Computed values

amorphous Si20.3Zn12.5P4.1O63.2 was studied in DFT (r2SCAN) (remark: a learned potential made the glass), where its static dielectric constant equals 5.704.

amorphous Al39.7Si4.9O27.7N27.7 was studied in r2SCAN+rVV10 (remark: a learned potential made the glass), where its mean Born charge (Al) equals 2.70 e, its mean Born charge (N) equals -2.34 e, its mean Born charge (O) equals -2.04 e and its mean Born charge (Si) equals 2.98 e.

amorphous B19.4Ti9.5Al9.1O61.9 was studied in r2SCAN+rVV10 (remark: a learned potential made the glass), where its density equals 2.73 g/cm³.

amorphous Al17.2La12.2Hf8.8O61.8 was studied in r2SCAN+rVV10 (remark: a learned potential made the glass), where its density equals 5.765 g/cm³, its Young's modulus equals 109.720 GPa, its mean coordination of the cations equals 5.641, its mean bond length equals 2.162 Å and its formation energy equals -3.534 eV/atom.

amorphous germanium-phosphorus-selenium-sulfur (8 at.% Ge, 7 at.% P, 54 at.% Se and 31 at.% S) was studied in r2SCAN+rVV10 (remark: a learned potential made the glass), where its mean Born charge (Ge) equals 2.37 e, its mean Born charge (P) equals 2.03 e, its mean Born charge (S) equals -0.73 e and its mean Born charge (Se) equals -0.22 e.

Within hybrid DFT (HSE06), P on O's site in amorphous Ga2O3 (mean over sites) (remark: this method failed its lab check; a learned potential made the glass) is found to have an effective correlation energy U (charge 0) of -0.97 eV.

Within hybrid DFT (HSE06), the point defect Cl_O in amorphous Nb2O5 (averaged over sites) (remark: this method missed its lab check; a learned potential made the glass; only 1 of 6 sites gave a value) is found to have a vertical level above valence band (charge +1 to 0) of 4.42 eV, a vertical level below conduction band (charge +1 to 0) of 0.03 eV, a vertical level above valence band (charge 0 to -1) of 4.12 eV and a vertical level below conduction band (charge 0 to -1) of 0.22 eV.

amorphous Sn17.4Zn10.8Ga7.4In3.1O61.3 was studied in r2SCAN+rVV10 (remark: a learned potential made the glass), where its electronic dielectric constant equals 4.17 and its static dielectric constant equals 14.7.

The point defect C_Si in amorphous SiN1.333 (averaged over sites) was studied in hybrid DFT (HSE06) (remark: this method missed its lab check in oxides; a learned potential made the glass; only 2 of 6 sites gave a value), where its vertical level above valence band (charge 0 to -1) equals 3.83 eV, its vertical level below conduction band (charge 0 to -1) equals 0.36 eV, its vertical level above valence band (charge -1 to -2) equals 4.02 eV and its vertical level below conduction band (charge -1 to -2) equals 0.31 eV.

Within hybrid DFT (HSE06), electrons trapped by the film itself in amorphous LaAlO3 (remark: this method missed its lab check; a learned potential made the glass) is found to have a standard deviation over sites of the vertical level above valence band (charge -1 to 0) of 0.15 eV and a standard deviation over sites of the vertical level above valence band (charge -2 to -1) of 0.66 eV.

amorphous Si72Y28 oxynitride with 10% N was studied in r2SCAN with HSE06's shift (remark: a learned potential made the glass), where its calculated Tauc gap equals 5.777 eV and its refractive index at 633 nm equals 1.701.

Within hybrid DFT (HSE06), Mn on Al's site in amorphous Al2O3 (mean over sites) (remark: this method missed its lab check; a learned potential made the glass; often inside a band) is found to have a vertical level above valence band (charge 0 to +1) of -0.24 eV and a vertical level below conduction band (charge 0 to +1) of 5.69 eV.

amorphous Zr17.5La10.2Hf7.4O65 was studied in DFT (r2SCAN) (remark: a learned potential made the glass), where its static dielectric constant equals 23.042.

Within r2SCAN+rVV10, amorphous Ge49Se51 (remark: a learned potential made the glass) is found to have a mean Born charge (Ge) of 2.16 e and a mean Born charge (Se) of -2.08 e.

amorphous Al65Ti19Hf16 oxide was studied in r2SCAN+rVV10 (remark: a learned potential made the glass; this method failed its lab check; its conductivities tend to be low), where its Allen-Feldman thermal conductivity at 300 K equals 1.15 W/(m K) and its thermal diffusivity at 300 K equals 0.448 mm²/s.

Within r2SCAN with HSE06's shift, amorphous germanium-arsenic-tellurium-selenium (28 at.% Ge, 29 at.% As, 23 at.% Te and 20 at.% Se) (remark: a learned potential made the glass) is found to have a refractive index at 1550 nm of 3.717.